According to r²SCAN+rVV10, wurtzite Al0.75Sc0.25N alloyed with Ga at 16.7% of the cation sites (zero stress, one Al28Sc12Ga8N48 special quasirandom structure (SQS), single-domain) (remark: not checked against measurements) has an elastic constant C11 of 325 GPa, an elastic constant C12 of 147 GPa, an elastic constant C13 of 127 GPa, an elastic constant C33 of 260 GPa and an elastic constant C44 of 100 GPa. At the optB88-vdW//rev-vdW-DF2 level, cyclopentadiene on the Cu(111) surface (remark: the same calculation in rev-vdW-DF2 missed its lab check) shows an adsorption energy (negative if bound) of -0.60 eV and a formation energy (against CH4(g) and H2(g)) of 5.38 eV. At the DD-PBE0 level, a doubly H-occupied O vacancy in amorphous indium gallium zinc oxide (In:Ga:Zn = 4:1:1) (remark: a learned potential made the glass; not checked against measurements) shows a standard deviation over sites of the transition level (+2/0) of 0.23 eV and a standard deviation over sites of the transition level (+2/0, after any downhill hop at each charge) of 0.20 eV. At the PBE0-D3(BJ)/SMD//B3LYP-D4 with no outer waters level, the aqueous conversion of [Si(C6H6O7)(OH)2(H2O)] (trigonal bipyramidal, singlet, ligand bound by 1 alcohol O and 1 carboxyl O, protonated at carboxyl O ×2) to [Si(C6H6O7)(OH)2] (tetrahedral, singlet, ligand bound by 1 alcohol O and 1 carboxyl O, protonated at carboxyl O ×2) (balanced by liquid water; ligand, in any protonation state: citrate) (remark: not checked against measurements) shows a standard Gibbs energy change at 25 °C of -15.9 kJ/mol. At the r²SCAN+rVV10 level, the reaction Si-H* + AlCl3 → Si-AlCl2* + HCl (ligand exchange on a hydrogen-ended surface) on Si(100) (2×1) surface with two H per dimer, one on each dimer atom (cell cross-section 1.18 nm² parallel to the surface) shows a length of the new Al-Si bond in the product of 2.41 Å. According to r2SCAN, an O atom (bonded to 1 In and 2 Ga at 1.79 to 2.11 Å) in amorphous In-Ga-O with In:Ga = 3:1 (defect-free quenched configuration #3) (remark: such values missed their lab check; a learned potential made the glass) has a quadrupole coupling C_Q of ¹⁷O of 5.04 MHz and a field-gradient asymmetry η of 0.14. At the transition-state theory on r²SCAN+rVV10 level, the reaction O-H* + Mo(MeCp)(CO)2(NO) → O-Mo(CO)2(NO)* + MeCpH (Mo(MeCp)(CO)2(NO) = dicarbonyl(methylcyclopentadienyl)(nitrosyl)molybdenum) at a full inhibitor layer of aniline (bound by aniline + OH* → C6H6N* + H2O; 4.5 per nm²) on amorphous Al2O3 with 7.2×10¹⁴ OH/cm² (1.11 nm² surface unit cell, gas-phase pressure of 10 Pa) (remark: not checked against measurements; from a constrained structure, not a true saddle; one patch of a glass that a learned potential made; the slab has a lower form; with estimated vibrations) shows a log10 of the prefactor of the reaction from the adsorbed state in s⁻¹ (250 °C) of 11.7 and a log10 of the rate constant of the reaction from the adsorbed state in s⁻¹ (250 °C) of -60.2. According to r²SCAN+rVV10, tetragonal (P42/nmc) HfO2 with Sc on 6.25% of the cation sites and compensating vacancies on 1.56% of the O sites (clamped to the polar phase's (111) plane at -2% biaxial strain, in its own lowest orientation, one quasi-random Hf30Sc2O63 cell) (remark: the tetragonal cell is distorted, and is tetragonal only on average) has a density of 10.125 g/cm³ and an effective polar phonon frequency of 229 cm-1.